compound; case; method; remark; result
Si monovacancy near the interface between Si4O5N2 and Si(001); 3.3 Å into the Si from interface 2, Si coordination 4; hybrid DFT (HSE06); "one site in one model; includes a wider rearrangement of the stack; the carrier is trapped on other atoms nearby; its rebonding leaves an atom further out short of a bond; not converged with the cell's size; a broken-symmetry spin state; this method missed its lab check"; "Fermi energy relative to the Si VBM at which charge states +1 and 0 are equally stable 0.33 eV; Ec − E(+1/0), Si 0.79 eV; defect level (+1/0) above EV of a-Si4O5N2 2.53 eV; trap depth below the conduction band of amorphous Si4O5N2, +1/0 transition 3.47 eV; Fermi energy relative to the Si VBM at which charge states 0 and -2 are equally stable 1.12 eV; Ec − E(0/-2), Si 0.00 eV"
O vacancy with added 2 H near the interface of La-doped HfO2/SiO2 on Si(001); interface 2, first SiO2/HfO2 contact, 0.2 Å inside a-HfO2; hybrid DFT (HSE06); "one site in one model; the passivant doesn't stay bonded at the defect; its depth differs with its charge; this method missed its lab check"; Fermi energy relative to the Si VBM at which charge states +4 and +2 are equally stable 0.34 eV